Computed values

Task: estimate the r2SCAN result for Ti3MnCo4 (space group R-3m).
Answer: density 6.97 g/cm3, energy above the convex hull of competing phases -5 meV/atom, cohesive energy of the solid 4.93 eV/atom and Fermi-level density of states 0.40 per eV per atom

Task: estimate the r2SCAN result for the magnesium platinum phosphide MgPt5P (space group P4/mmm).
Answer: density 16.09 g/cm3, energy above the convex hull of competing phases -76 meV/atom, cohesive energy of the solid 5.43 eV/atom and Fermi-level density of states 0.39 per eV per atom

Task: estimate the PBEsol result for the Th-Zn-Ga compound Th2ZnGa3 (space group Fmmm).
Answer: density 9.50 g/cm3, energy above the convex hull of competing phases -7 meV/atom and Fermi-level density of states 0.47 per eV per atom

Task: estimate the r2SCAN+rVV10 result for Br1 Cd1 Hg1 Sb1 (space group Pmma).
Answer: density 6.25 g/cm3, energy above the convex hull of competing phases 52 meV/atom and cohesive energy of the solid 1.95 eV/atom

Task: estimate the r2SCAN result for PbTi(BO3)2 (space group R-3).
Answer: density 5.42 g/cm3, energy above the convex hull of competing phases 5 meV/atom and cohesive energy of the solid 6.25 eV/atom

Q: What does r2SCAN give for Li4HfS4 (space group I-42m)?
A: The density is 2.82 g/cm3, the energy above the convex hull of competing phases is 137 meV/atom and the cohesive energy of the solid is 4.25 eV/atom.

Task: estimate the r2SCAN+rVV10 result for the hafnium zinc nitride Hf4ZnN2 (space group R-3m).
Answer: density 12.52 g/cm3, energy above the convex hull of competing phases 65 meV/atom, cohesive energy of the solid 6.67 eV/atom and Fermi-level density of states 0.45 per eV per atom

Q: What does r2SCAN give for the Ca-Y-Mg compound CaYMg6 (space group Amm2)?
A: The density is 2.20 g/cm3, the energy above the convex hull of competing phases is 38 meV/atom, the cohesive energy of the solid is 2.12 eV/atom and the Fermi-level density of states is 0.65 per eV per atom.

Task: estimate the r2SCAN result for Zn2SnSiP4 (space group I-4).
Answer: density 4.03 g/cm3, energy above the convex hull of competing phases 9 meV/atom and cohesive energy of the solid 3.38 eV/atom

Task: estimate the r2SCAN+rVV10 result for the Ba-Ni-Ga compound Ba2Ni2Ga (space group R-3m).
Answer: density 5.44 g/cm3, energy above the convex hull of competing phases 1 meV/atom, cohesive energy of the solid 3.69 eV/atom and Fermi-level density of states 0.77 per eV per atom

Q: What does r2SCAN give for Ti6AlC4 (space group Cmcm)?
A: The density is 4.53 g/cm3, the energy above the convex hull of competing phases is 54 meV/atom, the cohesive energy of the solid is 6.49 eV/atom and the Fermi-level density of states is 0.41 per eV per atom.

Q: What does r2SCAN give for the tantalum carbide Ta6C5 (space group C2/m)?
A: The density is 14.50 g/cm3, the energy above the convex hull of competing phases is 55 meV/atom, the cohesive energy of the solid is 8.46 eV/atom and the Fermi-level density of states is 0.36 per eV per atom.

Task: estimate the r2SCAN result for the hafnium sulfide Hf2S (space group P6_3/mmc) (nonmagnetic calculation).
Answer: density 11.11 g/cm3, cohesive energy of the solid 6.40 eV/atom and Fermi-level density of states 0.37 per eV per atom
Experimentally, Hf2S (P63/mmc) has a density of 11 g/cm³ (x-ray).

Task: estimate the r2SCAN result for dolomite CaMg(CO3)2 (space group R-3).
Answer: density 2.88 g/cm3, energy above the convex hull of competing phases -6 meV/atom and cohesive energy of the solid 5.93 eV/atom
Measurements on CaMg(CO3)2 (R-3) find a density of 2.872 g/cm³.

Task: estimate the r2SCAN+rVV10 result for O7 Sc2 Si2 (space group P2_1/m).
Answer: density 3.51 g/cm3, energy above the convex hull of competing phases 60 meV/atom and cohesive energy of the solid 6.88 eV/atom
Experiment gives O7 Sc2 Si2 (C2/m) a density of 3.39 g/cm³.

Q: What does r2SCAN give for the zirconium zinc germanide ZrZnGe2 (space group P4/nmm)?
A: The density is 7.28 g/cm3, the energy above the convex hull of competing phases is 5 meV/atom, the cohesive energy of the solid is 4.20 eV/atom and the Fermi-level density of states is 0.14 per eV per atom.